Calculated properties

rev-vdW-DF2 run on the reaction CH3NH* → CH3* + NH* on Mo(321) (remark: this method missed its lab check) finished: barrier height from the adsorbed reactant to the transition state = 1.50 eV
rev-vdW-DF2 run on SiClI3(ads) → SiClI2(ads) + I(ads) on Si-terminated C54-phase TiSi2(111) (remark: this method missed its lab check) finished: barrier height from the adsorbed reactant to the transition state = 0.13 eV, transition-state energy referenced to the vapour-phase reactant = -0.60 eV
rev-vdW-DF2 run on reaction Co(iPr-dad)2* → Co(iPr-dad)* + iPr-dad* on Si-terminated CoSi2(111), iPr-dad: 1,4-diisopropyl-1,4-diazabutadiene (remark: this method missed its lab check; DFT didn't follow the whole path) finished: barrier height from the adsorbed reactant to the transition state = 0.62 eV, transition-state energy referenced to the vapour-phase reactant = -0.88 eV
rev-vdW-DF2 run on cyclo[C(CH2CH3)(SiH3)CHCHCHCH]* → EtCp* + SiH3* on Si-terminated NiSi2(111) (remark: this method missed its lab check) finished: barrier height from the adsorbed reactant to the transition state = 0.78 eV, transition-state energy referenced to the vapour-phase reactant = -0.09 eV
rev-vdW-DF2 run on cleavage of hydrogen from surface-bound CH3CNC(CH2)CH2, with CH2C(CH2)NCCH2 and H both staying adsorbed, on θ-CuAl2(001) terminated by aluminum (remark: this method missed its lab check; the surface itself rearranges) finished: barrier height from the adsorbed reactant to the transition state = 0.97 eV
optB88-vdW//rev-vdW-DF2 run on reaction Ru(Me-amd)2(CO)2* → Ru(Me-amd)2(CO)* + CO* on Ru(0001) precovered with 5.0 H per nm², 1.59 nm² cell, Me-amd: N,N'-dimethylacetamidinate (remark: the same calculation in rev-vdW-DF2 missed its lab check on clean surfaces' barriers; the search may have missed a lower arrangement of the layer) finished: barrier height from the adsorbed reactant to the transition state = 0.56 eV, transition-state energy referenced to the vapour-phase reactant = -2.93 eV, transition-state destabilisation relative to the clean surface, both energies referenced to the gas (positive = less stable) = 0.19 eV
RPBE//rev-vdW-DF2 run on decomposition of adsorbed CH3CC to adsorbed CH3C and adsorbed atomic carbon on the Ir(111) surface (remark: the saddle has no imaginary mode on a rigid slab; the barrier may be too low, as DFT didn't follow the whole path) finished: barrier height from the adsorbed reactant to the transition state = 0.77 eV
RPBE//rev-vdW-DF2 run on WO2I2* dissociation to WO2I* + I* at the (110) surface of tungsten finished: barrier height from the adsorbed reactant to the transition state = 0.21 eV, transition-state energy referenced to the vapour-phase reactant = -3.28 eV
optB88-vdW//rev-vdW-DF2 run on the reaction CH2CHCH2* → CH2CH* + CH2* on Co/Si-terminated CoSi(100) (remark: the same calculation in rev-vdW-DF2 missed its lab check; the barrier may be too low, as DFT didn't follow the whole path) finished: barrier height from the adsorbed reactant to the transition state = 1.19 eV
rev-vdW-DF2 run on reaction Ni(cyclo[C(CHCH3)CHCHCHCH])(EtCp)* → Ni(EtCp)* + cyclo[C(CHCH3)CHCHCHCH]* on Ni-terminated δ-Ni2Si(100) (axes b < a < c) (remark: this method missed its lab check; the saddle has no imaginary mode on a rigid slab; the barrier may be too low, as DFT didn't follow the whole path) finished: barrier height from the adsorbed reactant to the transition state = 0.55 eV
rev-vdW-DF2 run on reaction Rh(acac)(cod)* → Rh(cod)* + acac* on Rh(211), acac: acetylacetonate, cod: 1,5-cyclooctadiene (remark: this method missed its lab check; DFT didn't follow the whole path) finished: barrier height from the adsorbed reactant to the transition state = 0.29 eV, transition-state energy referenced to the vapour-phase reactant = -2.65 eV
rev-vdW-DF2 run on the reaction SiH2CH3* → SiHCH3* + H* on Si-terminated hexagonal MoSi2(10-11) (remark: this method missed its lab check) finished: barrier height from the adsorbed reactant to the transition state = 0.24 eV
RPBE//rev-vdW-DF2 run on HCHO(ads) → CH2(ads) + O(ads) on CoAl(110) with mixed Al/Co termination finished: barrier height from the adsorbed reactant to the transition state = 0.63 eV, transition-state energy referenced to the vapour-phase reactant = -0.26 eV
optB88-vdW//rev-vdW-DF2 run on CH3N(CH2)CH2* dissociation into CH3NCH2* and CH2* on the Al/Sc-terminated Al3Sc(111) surface (remark: the same calculation in rev-vdW-DF2 missed its lab check) finished: barrier height from the adsorbed reactant to the transition state = 1.18 eV
optB88-vdW//rev-vdW-DF2 run on reaction cyclo[C(C)CCHCHCH]* → cyclo[CCCHCHCH]* + C* on Al/Ni-terminated NiAl(110) (remark: the same calculation in rev-vdW-DF2 missed its lab check) finished: barrier height from the adsorbed reactant to the transition state = 0.91 eV
rev-vdW-DF2 run on the reaction SiN* → N* + Si* on Al-terminated Al3Ti(110) (remark: this method missed its lab check) finished: barrier height from the adsorbed reactant to the transition state = 0.50 eV
rev-vdW-DF2 run on SiH2I* ⟶ SiHI* + H* at the Si-terminated (011) facet of RhSi (MnP structure type, lattice constants b < a < c) (remark: this method missed its lab check) finished: barrier height from the adsorbed reactant to the transition state = 0.39 eV
optB88-vdW//rev-vdW-DF2 run on CH3CH2CH2* dissociation to CH3CHCH2* + H* on Si-terminated PtSi(011) (cell axes ordered b < a < c) (remark: the same calculation in rev-vdW-DF2 missed its lab check) finished: barrier height from the adsorbed reactant to the transition state = 1.31 eV
rev-vdW-DF2 run on CH3N(CH)CHCN(CH2)CH3* dissociation to CH3N(C)CHCN(CH2)CH3* + H* at the (0001) surface of cobalt (remark: this method missed its lab check) finished: barrier height from the adsorbed reactant to the transition state = 0.54 eV
optB88-vdW//rev-vdW-DF2 run on NH2N* dissociation to NHN* + H* at the (111) surface of nickel (remark: the same calculation in rev-vdW-DF2 missed its lab check) finished: barrier height from the adsorbed reactant to the transition state = 1.25 eV
r²SCAN+rVV10//rev-vdW-DF2 run on SiHF3_ads → SiHF2_ads + F_ads on silicon-terminated NbSi2(10-12) (remark: the same calculation in rev-vdW-DF2 missed its lab check) finished: barrier height from the adsorbed reactant to the transition state = 0.30 eV, transition-state energy referenced to the vapour-phase reactant = 0.04 eV
r²SCAN+rVV10//rev-vdW-DF2 run on the reaction SiH2Cl2* → SiHCl2* + H* on Ru/Si-terminated CsCl-type RuSi(110) (remark: the same calculation in rev-vdW-DF2 missed its lab check; it probably has a faster way to split) finished: barrier height from the adsorbed reactant to the transition state = 0.39 eV, transition-state energy referenced to the vapour-phase reactant = -1.51 eV
rev-vdW-DF2 run on Ir(CH3CH(CH2)CH3)F5* → IrF5* + CH3CH(CH2)CH3* on the Al/Ir-terminated IrAl(110) surface (remark: this method missed its lab check; a bond is so stretched that an adsorbate may be little more than its pieces; the barrier may be far too high, as the path may not begin at the reactant's lowest pose; only an estimate, as no saddle converged) finished: barrier height from the adsorbed reactant to the transition state = 0.60 eV
RPBE//rev-vdW-DF2 run on CHCHCHCCHO* dissociation to CHCHCHCCO* + H* at the (111) surface of copper finished: barrier height from the adsorbed reactant to the transition state = 0.89 eV